r2SCAN+D3(BJ) gives a two-dimensional (2D) nanosheet of astatine (At) in Cmce (1-layer) an electron affinity of 5.02 eV.